Calculated properties

Calculations on the gas-phase dissociation CF2BrCF2Br⁻ → CF2BrCF2⁻ (as loosely held pieces) + Br (parent molecule: 1,2-dibromotetrafluoroethane) with ωB97M-V//ωB97X-D3(BJ) (remark: not checked against measurements) yield a dissociation energy at 0 K of 1.22 eV.

Calculations on the gas-phase dissociation BCl(NEtMe)⁻ → B(NEtMe) + Cl⁻ with ωB97M-V//ωB97X-D3(BJ) (remark: not checked against measurements) yield a dissociation energy at 0 K of 0.72 eV.

With ωB97M-V//ωB97X-D3(BJ), we obtain for CF2BrCF2⁺ formation from gaseous C2F5Br⁺ by neutral loss of F (parent molecule: bromopentafluoroethane) (remark: not checked against measurements) a dissociation energy at 0 K of 2.75 eV.

Calculations on the gas-phase release of a singly charged fluorine cation from WSF3⁺ to form WSF2 with ωB97M-V//ωB97X-D3(BJ) (remark: not checked against measurements) yield a dissociation energy at 0 K of 14.16 eV.

Calculations on the gas-phase release of a singly charged hydrogen cation from AsO2H⁺ to form AsO2 with ωB97M-V//ωB97X-D3(BJ) (remark: not checked against measurements) yield a dissociation energy at 0 K of 4.54 eV.

With ωB97M-V//ωB97X-D3(BJ), we obtain for the gas-phase dissociation Me2S2⁻ → CH3SS⁻ + CH3 (parent molecule: dimethyl disulfide) (remark: not checked against measurements) a dissociation energy at 0 K of 0.89 eV.

With ωB97M-V//ωB97X-D3(BJ), we obtain for the gas-phase dissociation α-terpinene⁺ → C7H9⁺ (SMILES CC1=CC=[C]CC1) + iPr (parent molecule: 1-isopropyl-4-methyl-1,3-cyclohexadiene) (remark: not checked against measurements; a ground state's spin is unsure) a dissociation energy at 0 K of 4.34 eV.

With ωB97M-V//ωB97X-D3(BJ), we obtain for the gas-phase dissociation Te(OMe)2⁺ → Te(OMe)⁺ + OCH3 (remark: not checked against measurements) a dissociation energy at 0 K of 2.67 eV.

Calculations on the gas-phase dissociation Mg(SH)2⁻ → Mg(SH) + SH⁻ with ωB97M-V//ωB97X-D3(BJ) (remark: not checked against measurements) yield a dissociation energy at 0 K of 2.15 eV.

With ωB97M-V//ωB97X-D3(BJ), we obtain for the gas-phase dissociation TiClBr2⁻ → TiBr2 + Cl⁻ (remark: not checked against measurements) a dissociation energy at 0 K of 3.09 eV.

Calculations on the gas-phase dissociation SbHMe⁺ → SbMe + H⁺ with ωB97M-V//ωB97X-D3(BJ) (remark: not checked against measurements) yield a dissociation energy at 0 K of 8.09 eV.

Calculations on the gas-phase dissociation Mg(EtCp)⁺ → Mg + EtCp⁺ with ωB97M-V//ωB97X-D3(BJ) (remark: not checked against measurements; unsure, as CCSD(T) disagrees; a ground state's spin is unsure) yield a dissociation energy at 0 K of 3.25 eV.